Formula & Space group & Case & Method & Remark & Result & measured \\
\hline
CsVN$_{2}$ & #227 & neutral vacant vanadium site (Va$_\text{V}$), 32-atom cell & HSE06 & - & theoretical largest E$_{g}$ near the Fermi energy 0.660 eV; theoretical electronic gap between occupied and empty levels 0.000 eV; M$_{tot}$ per cell 5 μ_B; max. atomic spin moment m$_{s}$ 0.490 μ_B & - \\
WMoS3Se & - & sheet & GFN1-xTB (tight binding) & - & theoretical largest E$_{g}$ near the Fermi energy 1.712 eV; theoretical electronic gap between occupied and empty levels 1.712 eV & - \\
Na4AgI5 & R-3m & - & HSE06 & - & theoretical largest E$_{g}$ near the Fermi energy 3.725 eV; theoretical electronic gap between occupied and empty levels 3.725 eV & - \\
SnGe$_{7}$Se$_{3}$Te$_{5}$ & #6 & neutral vacant Ge site (Va$_\text{Ge}$) (site 4 of 7), 32-atom cell & r²SCAN & - & theoretical largest E$_{g}$ near the Fermi energy 0.367 eV; theoretical electronic gap between occupied and empty levels 0.000 eV & - \\
cubic RbNiF$_{3}$ & - & neutral interstitial Rb (Rb$_\text{i}$), 30-atom cell & r²SCANh & doubtful: the run may have ended in a false, metastable or unconverged electronic or spin state & theoretical largest E$_{g}$ near the Fermi energy 3.921 eV; theoretical electronic gap between occupied and empty levels 0.000 eV; M$_{tot}$ per cell 0.000 μ_B; max. atomic spin moment m$_{s}$ 1.744 μ_B & - \\
In$_{2}$Ga$_{2}$Al$_{3}$P$_{7}$ & #160 & - & HSE06 & - & theoretical largest E$_{g}$ near the Fermi energy 1.790 eV; theoretical electronic gap between occupied and empty levels 1.790 eV & - \\
LaTiNO2 & P1 & As substituting for O (site 6 of 8), 6.25% As & r²SCAN+D3(BJ)-ATM & - & theoretical largest E$_{g}$ near the Fermi energy 0.746 eV; theoretical electronic gap between occupied and empty levels 0.565 eV & - \\
GeSb4S7 & P-3m1 & neutral Ge interstitial, 36-atom cell & HSE06 & - & theoretical largest E$_{g}$ near the Fermi energy 0.516 eV; theoretical electronic gap between occupied and empty levels 0.000 eV & - \\
Al$_{2}$O$_{3}$ & #8 & neutral vacant O site (Va$_\text{O}$) (2-fold site), 30-atom cell & PBEsol & - & theoretical largest E$_{g}$ near the Fermi energy 3.564 eV; theoretical electronic gap between occupied and empty levels 3.564 eV & undoped Al2O3 (sapphire, R-3c): band gap = 9.25 eV \\
Na$_{2}$PdH$_{4}$ & #139 & - & r²SCANh & - & theoretical largest E$_{g}$ near the Fermi energy 3.242 eV; theoretical electronic gap between occupied and empty levels 3.242 eV & - \\
NiBiAsO5 & P-1 & - & r²SCAN+rVV10 & - & theoretical largest E$_{g}$ near the Fermi energy 2.471 eV; theoretical electronic gap between occupied and empty levels 2.471 eV & - \\
Zn$_{6}$S$_{5}$Se & #5 & neutral Se-on-S antisite (Se$_\text{S}$) (site 1 of 3), 36-atom cell & PBEsol & - & theoretical largest E$_{g}$ near the Fermi energy 1.886 eV; theoretical electronic gap between occupied and empty levels 1.886 eV & - \\